compound & space group & case & functional & remark & result \\
\hline
amorphous In-Ga-Zn oxide (In:Ga:Zn = 2:2:1) & - & Ga atom (bonded to 4 O at 1.83 to 1.87 Å), defect-free, quenched sample 6 & HSE06 on r²SCAN geometries & such values missed their lab check; a learned potential made the glass & ⁷¹Ga C_Q 15.4 MHz \\
C & P6$_{3}$/mmc, No. 194 & (10-10) cleavage, graphitic structure, a cut that shares one atomic plane's atoms between the two sides & rev-vdW-DF2 on rescaled r²SCAN+rVV10 geometries & not checked against measurements; may depend on the slab's thickness & Griffith work of fracture after relaxation in a 1×1 in-plane cell (both fracture surfaces together) 6.04 J m-2 \\